* K₂CaBr₄ [C2/m, monoclinic]: DFT-PBEsol elastic-constant Debye temperature TD 166.7 K
* SrAg₂Zn [R3m, rhombohedral]: DFT (LDA) elastic-constant Debye temperature TD 208.6 K